Simulation summary

The recoil ejection of Cl from the surface of pristine Si(100) in the p(2×2) buckled-dimer reconstruction after an uptake of 8.5 Cl atoms nm⁻² (kick along the outward normal to the Cl atom, which has 1 Cl-Si bond to the surface and is outermost, 1.18 nm² cell at 0 K) was studied in PBEsol on r2SCAN geometries (remark: the same calculation in r2SCAN missed its lab check on differences between elements' cohesive energies), where its frozen-atom removal energy (to take neutral Cl far away with every atom frozen) equals 4.62 eV.

Within r2SCAN+rVV10 on r2SCAN geometries, the recoil ejection of AlF from the surface of initially bare Al(111), then modified (added F: 10.9 per nm²) (kick along the outward normal to the group AlF as a whole with ligands that it shared with its neighbours, which has 6 Al-Al and 1 F-Al bonds to the surface and whose Al lies 4.28 Å below the highest atom, 0.83 nm² cell at 0 K) (remark: the same calculation in r2SCAN missed its lab check on differences between elements' cohesive energies) is found to have a frozen-atom removal energy (to take neutral AlF far away with every atom frozen) of 4.80 eV.